Simulation summary

At the r2SCAN+rVV10 level, a surface Co atom (bonded to 7 Si, and to Sn of the adsorbate; 0.5 Å below the adsorbate-free surface's top heavy atom) beside reacted SnCl4 (split into Cl2Sn (on Co and Si) and 2 × Cl (on Co and Si)) on adsorbate-free CoSi2(111) cut to expose an intact Si-Co-Si sandwich layer (surface coverage 0.91 nm⁻²) (remark: other products may be lower) shows a shortest bond length Co-Si of 2.18 Å, a longest bond length Co-Si of 2.41 Å and a bond length Co-Sn (to the adsorbate) of 2.61 Å.